DFT results

Compound, Symmetry, System, Theory, Remark, Result
WMoGeSi3, P4/mmm, "neutral Si vacancy (next to 4 Ge, 1 Mo, 1 Si and 4 W), 48-atom cell", r2SCAN, -, "near-Fermi-level density of states (DOS, window half-width ≈ 0.4 eV) 0.253 states/eV per atom"
triclinic intermetallic Ba3Pt4Zn7, P-1, "neutral Zn_Pt (7-fold site), calculated in a cell of 28 atoms", HSE06, -, "near-Fermi-level density of states (DOS, window half-width ≈ 0.4 eV) 0.371 states/eV per atom"
tetragonal intermetallic Mg14InGa, P4/mmm, "Li_Ga, on 1 of 4 sublattice sites", r2SCAN+SOC, doubtful, "near-Fermi-level density of states (DOS, window half-width ≈ 0.4 eV) 0.357 states/eV per atom"
orthorhombic Pd5AuInSb (palladium gold indium antimonide), Amm2, -, r2SCAN, -, "near-Fermi-level density of states (DOS, window half-width ≈ 0.4 eV) 0.403 states/eV per atom; highest Γ-point phonon frequency of the simulation cell 187.9 cm-1; excess enthalpy over a mechanical mixture of P-6m2 Pd6InSb and P-6m2 Au6InSb -19.68 meV per atom"
hexagonal intermetallic PdAuAg6, P-6m2, -, PBEsol, -, "near-Fermi-level density of states (DOS, window half-width ≈ 0.4 eV) 0.268 states/eV per atom"
tetragonal intermetallic FePt2Ni, P4/mmm, "substitutional vanadium on the Pt site, on 1 of 16 sublattice sites", PBEsol, doubtful, "near-Fermi-level density of states (DOS, window half-width ≈ 0.4 eV) 0.949 states/eV per atom; degree of spin polarisation around EF -48.68 %; total spin moment ms of the cell 33.36 μ_B; highest spin moment of any atom 3.124 μ_B"
RuSn2, I4/mcm, "In substituting for Ru, 1 in 8", LAK, -, "near-Fermi-level density of states (DOS, window half-width ≈ 0.4 eV) 0.423 states/eV per atom"
trigonal Ti3S5Te, P3m1, "Sb_Te, on 1 of 4 sublattice sites", HISS, -, "near-Fermi-level density of states (DOS, window half-width ≈ 0.4 eV) 0.218 states/eV per atom"